Rh2Pd13 (P-1); GGA-PBEsol; calculated VBM–CBM gap: 0.00 eV
Mg<sub>16</sub>Hf<sub>7</sub>NbO<sub>32</sub> (C2/m, No. 12); r²SCAN (remark: the magnetic order is undecided); magnetization M: 0.02 μ_B/atom
Al2Se3 (Cc); r²SCAN; mass per unit volume: 3.84 g/cm^3; E<sub>compound</sub> − E<sub>competing</sub> phases: -43 meV atom⁻¹; energy of cohesion: 3.97 eV/atom [lab value: density 3.91 g/cm³ (monoclinic); Al2Se3 (phase not stated): cohesive energy 3.93 eV per atom (heats of formation)]
BaW<sub>2</sub>O<sub>6</sub> (Pnnm, No. 58); HSE; mass per unit volume: 8.11 g/cm^3; E<sub>compound</sub> − E<sub>competing</sub> phases: 71 meV atom⁻¹
Ba3Al3N5 (P-1); r²SCAN+rVV10; magnetization M: 0.00 μ_B/atom
Sr<sub>6</sub>In<sub>2</sub>O (Fm-3m, No. 225), (210) surface; r²SCAN; specific surface energy: 0.55 J m⁻²
ScIr<sub>2</sub>Al (Fm-3m, No. 225); r²SCAN; calculated VBM–CBM gap: 0.00 eV
YZr5N4 (C2/m), interstitial B; r²SCAN; E<sub>b</sub> of one added B atom: 1.94 eV; relaxation volume of one B interstitial: 5.0 Å³; change in total cell magnetisation on addition of one boron atom: 0.00 Bohr magnetons